Compound & Space group & Case & Method & Remark & Result \\
\hline
HfZr2Ga2 & P4/mbm & - & PET-OMat-S (machine-learned potential) & - & atomic volume 19.9 A^3/atom \\
tetragonal yttrium disilicide & - & $\mathrm{Sb_{Si}}$ defect, 1 in 36 & OFR2 & doubtful: it includes the strain energy of another functional's geometry & substitutional energy 1.06 eV \\